- Co2 Si2 Zr1 (I4/mmm, no. 139): PBEsol + Boltzmann transport (remark: the same calculation in r2SCAN missed its lab check) a-axis electron mean free path at 295 K, ρλ/ρph 9.30 nm, electron mean free path in the c direction at 295 K, as the ρλ product over the electron-phonon resistivity 11.3 nm, a-axis electron mean free path at 295 K (current-weighted average) 10.6 nm, current-weighted average electronic mean free path in the c direction at 295 K 11.7 nm
- Be2 Ta3 (P4/mbm, no. 127): RPBE + Boltzmann transport (remark: the same calculation in r2SCAN missed its lab check; the phonons aren't converged; the mean free path is too short for Boltzmann transport to be reliable) a-axis electron mean free path at 295 K, ρλ/ρph 2.96 nm, electron mean free path in the c direction at 295 K, as the ρλ product over the electron-phonon resistivity 3.13 nm, a-axis electron mean free path at 295 K (current-weighted average) 3.30 nm, current-weighted average electronic mean free path in the c direction at 295 K 3.52 nm
- rock-salt zirconium(III) nitride: r²SCAN + Boltzmann transport (remark: this method missed its lab check; the phonons aren't converged) λ_mfp at 295 K, from ρλ/ρe-ph 4.71 nm, current-weighted mean electron scattering length λ_mfp at 295 K 4.85 nm
- D019 Al₃Y: r²SCAN + spin-orbit coupling + Boltzmann transport (remark: the same calculation in r2SCAN missed its lab check) a-axis electron mean free path at 295 K, ρλ/ρph 11.5 nm, electron mean free path in the c direction at 295 K, as the ρλ product over the electron-phonon resistivity 11.9 nm, a-axis electron mean free path at 295 K (current-weighted average) 12.5 nm, current-weighted average electronic mean free path in the c direction at 295 K 12.9 nm
- half-Heusler MgNiSb (F-43m): r²SCAN + Boltzmann transport (remark: this method missed its lab check) λ_mfp at 295 K, from ρλ/ρe-ph 12.2 nm, current-weighted mean electron scattering length λ_mfp at 295 K 13.3 nm
- elemental rhodium: PBEsol + Boltzmann transport λ_mfp at 295 K, from ρλ/ρe-ph 7.85 nm, current-weighted mean electron scattering length λ_mfp at 295 K 8.53 nm
- L12 ZrRh₃ (Pm3̄m, no. 221): r²SCAN + Boltzmann transport (remark: this method missed its lab check) λ_mfp at 295 K, from ρλ/ρe-ph 6.26 nm, current-weighted mean electron scattering length λ_mfp at 295 K 7.41 nm
- LiRhAl2 (Fm-3m): RPBE + Boltzmann transport (remark: the same calculation in r2SCAN missed its lab check) λ_mfp at 295 K, from ρλ/ρe-ph 9.28 nm, current-weighted mean electron scattering length λ_mfp at 295 K 10.0 nm
- Cu1 In1 Pt2 (P4/mmm, no. 123): r²SCAN + Boltzmann transport (remark: this method missed its lab check) a-axis electron mean free path at 295 K, ρλ/ρph 20.6 nm, electron mean free path in the c direction at 295 K, as the ρλ product over the electron-phonon resistivity 21.7 nm, a-axis electron mean free path at 295 K (current-weighted average) 21.9 nm, current-weighted average electronic mean free path in the c direction at 295 K 23.1 nm
- β-lithium aluminide (Fd3̄m, no. 227): r²SCAN + Boltzmann transport (remark: this method missed its lab check) λ_mfp at 295 K, from ρλ/ρe-ph 10.9 nm, current-weighted mean electron scattering length λ_mfp at 295 K 14.2 nm
- CaCu2Ge2 (I4/mmm): r²SCAN + Boltzmann transport (remark: this method missed its lab check) a-axis electron mean free path at 295 K, ρλ/ρph 12.3 nm, electron mean free path in the c direction at 295 K, as the ρλ product over the electron-phonon resistivity 13.4 nm, a-axis electron mean free path at 295 K (current-weighted average) 12.9 nm, current-weighted average electronic mean free path in the c direction at 295 K 13.5 nm
- cubic Laves phase CuBe₂: r²SCAN + Boltzmann transport (remark: this method missed its lab check) λ_mfp at 295 K, from ρλ/ρe-ph 28.3 nm, current-weighted mean electron scattering length λ_mfp at 295 K 30.8 nm
- Au1 In1 Li2 (F4̄3m, no. 216): r²SCAN + Boltzmann transport (remark: this method missed its lab check) λ_mfp at 295 K, from ρλ/ρe-ph 11.0 nm, current-weighted mean electron scattering length λ_mfp at 295 K 11.4 nm
- Au1 Cu1 Sn1 (I4/mmm, no. 139): r²SCAN + Boltzmann transport (remark: this method missed its lab check) a-axis electron mean free path at 295 K, ρλ/ρph 10.2 nm, electron mean free path in the c direction at 295 K, as the ρλ product over the electron-phonon resistivity 10.4 nm, a-axis electron mean free path at 295 K (current-weighted average) 11.0 nm, current-weighted average electronic mean free path in the c direction at 295 K 10.8 nm
- Ga1 Li2 Rh1 (F4̄3m, no. 216): RPBE + Boltzmann transport (remark: the same calculation in r2SCAN missed its lab check) λ_mfp at 295 K, from ρλ/ρe-ph 11.5 nm, current-weighted mean electron scattering length λ_mfp at 295 K 12.0 nm
- LuNi2Si2 (I4/mmm): RPBE + Boltzmann transport (remark: the same calculation in r2SCAN missed its lab check) a-axis electron mean free path at 295 K, ρλ/ρph 5.56 nm, electron mean free path in the c direction at 295 K, as the ρλ product over the electron-phonon resistivity 6.40 nm, a-axis electron mean free path at 295 K (current-weighted average) 6.53 nm, current-weighted average electronic mean free path in the c direction at 295 K 7.20 nm
- WC-type molybdenum monophosphide: r²SCAN + spin-orbit coupling + Boltzmann transport (remark: the same calculation in r2SCAN missed its lab check) a-axis electron mean free path at 295 K, ρλ/ρph 10.5 nm, electron mean free path in the c direction at 295 K, as the ρλ product over the electron-phonon resistivity 10.1 nm, a-axis electron mean free path at 295 K (current-weighted average) 10.8 nm, current-weighted average electronic mean free path in the c direction at 295 K 10.8 nm
- L12 VRh₃: RPBE + Boltzmann transport (remark: the same calculation in r2SCAN missed its lab check) λ_mfp at 295 K, from ρλ/ρe-ph 7.78 nm, current-weighted mean electron scattering length λ_mfp at 295 K 9.04 nm
- CsCl-type LiAg: r²SCAN + Boltzmann transport (remark: this method missed its lab check) λ_mfp at 295 K, from ρλ/ρe-ph 12.9 nm, current-weighted mean electron scattering length λ_mfp at 295 K 14.4 nm
- rock-salt TiC (Fm-3m): RPBE + Boltzmann transport (remark: the same calculation in r2SCAN missed its lab check) λ_mfp at 295 K, from ρλ/ρe-ph 17.2 nm, current-weighted mean electron scattering length λ_mfp at 295 K 19.8 nm
- AuGa2 (Fm-3m): RPBE + Boltzmann transport (remark: the same calculation in r2SCAN missed its lab check) λ_mfp at 295 K, from ρλ/ρe-ph 8.90 nm, current-weighted mean electron scattering length λ_mfp at 295 K 9.36 nm
- D019 MoRh₃: r²SCAN + spin-orbit coupling + Boltzmann transport (remark: the same calculation in r2SCAN missed its lab check) a-axis electron mean free path at 295 K, ρλ/ρph 4.82 nm, electron mean free path in the c direction at 295 K, as the ρλ product over the electron-phonon resistivity 3.89 nm, a-axis electron mean free path at 295 K (current-weighted average) 6.46 nm, current-weighted average electronic mean free path in the c direction at 295 K 5.36 nm
- Al1 Cu3 (Pmmn, no. 59), with lattice parameters ordered a < b: PBEsol + Boltzmann transport (remark: the same calculation in r2SCAN missed its lab check) a-axis electron mean free path at 295 K, ρλ/ρph 19.5 nm, EMFP at 295 K, ∥ b (ρλ product / phonon-limited resistivity) 16.2 nm, electron mean free path in the c direction at 295 K, as the ρλ product over the electron-phonon resistivity 15.1 nm, a-axis electron mean free path at 295 K (current-weighted average) 21.0 nm, current-weighted electron mean free path along the b axis at 295 K 18.7 nm, current-weighted average electronic mean free path in the c direction at 295 K 17.3 nm
- La1 Os2 Si2 (I4/mmm, no. 139): r²SCAN + Boltzmann transport (remark: this method missed its lab check) a-axis electron mean free path at 295 K, ρλ/ρph 8.46 nm, electron mean free path in the c direction at 295 K, as the ρλ product over the electron-phonon resistivity 8.92 nm, a-axis electron mean free path at 295 K (current-weighted average) 9.03 nm, current-weighted average electronic mean free path in the c direction at 295 K 9.40 nm
- orthorhombic nickel monosilicide (Pnma, no. 62): r²SCAN + Boltzmann transport (remark: this method missed its lab check) a-axis electron mean free path at 295 K, ρλ/ρph 12.2 nm, EMFP at 295 K, ∥ b (ρλ product / phonon-limited resistivity) 13.7 nm, electron mean free path in the c direction at 295 K, as the ρλ product over the electron-phonon resistivity 15.8 nm, a-axis electron mean free path at 295 K (current-weighted average) 13.0 nm, current-weighted electron mean free path along the b axis at 295 K 14.7 nm, current-weighted average electronic mean free path in the c direction at 295 K 16.1 nm
- Nb1 Pd2 (Immm, no. 71): r²SCAN + Boltzmann transport (remark: this method missed its lab check) a-axis electron mean free path at 295 K, ρλ/ρph 6.17 nm, EMFP at 295 K, ∥ b (ρλ product / phonon-limited resistivity) 7.67 nm, electron mean free path in the c direction at 295 K, as the ρλ product over the electron-phonon resistivity 7.52 nm, a-axis electron mean free path at 295 K (current-weighted average) 7.69 nm, current-weighted electron mean free path along the b axis at 295 K 8.15 nm, current-weighted average electronic mean free path in the c direction at 295 K 8.59 nm
- Cr3Si-type Mo₃Al: r²SCAN + Boltzmann transport (remark: this method missed its lab check) λ_mfp at 295 K, from ρλ/ρe-ph 6.77 nm, current-weighted mean electron scattering length λ_mfp at 295 K 7.29 nm
- L11 PtCu (R3̄m, no. 166): r²SCAN + Boltzmann transport (remark: this method missed its lab check) a-axis electron mean free path at 295 K, ρλ/ρph 23.3 nm, electron mean free path in the c direction at 295 K, as the ρλ product over the electron-phonon resistivity 32.3 nm, a-axis electron mean free path at 295 K (current-weighted average) 25.4 nm, current-weighted average electronic mean free path in the c direction at 295 K 33.1 nm
- Al4Ca (I4/mmm): r²SCAN + Boltzmann transport (remark: this method missed its lab check) a-axis electron mean free path at 295 K, ρλ/ρph 8.54 nm, electron mean free path in the c direction at 295 K, as the ρλ product over the electron-phonon resistivity 8.12 nm, a-axis electron mean free path at 295 K (current-weighted average) 9.52 nm, current-weighted average electronic mean free path in the c direction at 295 K 8.44 nm
- Au3 Zr1 (Pmmn, no. 59), with lattice parameters ordered a < b: PBEsol + Boltzmann transport (remark: the same calculation in r2SCAN missed its lab check) a-axis electron mean free path at 295 K, ρλ/ρph 6.12 nm, EMFP at 295 K, ∥ b (ρλ product / phonon-limited resistivity) 5.34 nm, electron mean free path in the c direction at 295 K, as the ρλ product over the electron-phonon resistivity 5.11 nm, a-axis electron mean free path at 295 K (current-weighted average) 6.58 nm, current-weighted electron mean free path along the b axis at 295 K 6.13 nm, current-weighted average electronic mean free path in the c direction at 295 K 5.59 nm
- δ-Pd₂Al₃: RPBE + Boltzmann transport (remark: the same calculation in r2SCAN missed its lab check) a-axis electron mean free path at 295 K, ρλ/ρph 19.7 nm, electron mean free path in the c direction at 295 K, as the ρλ product over the electron-phonon resistivity 21.1 nm, a-axis electron mean free path at 295 K (current-weighted average) 21.3 nm, current-weighted average electronic mean free path in the c direction at 295 K 23.1 nm
- elemental lithium (Fm3̄m, no. 225): PBEsol + Boltzmann transport λ_mfp at 295 K, from ρλ/ρe-ph 9.69 nm, current-weighted mean electron scattering length λ_mfp at 295 K 10.5 nm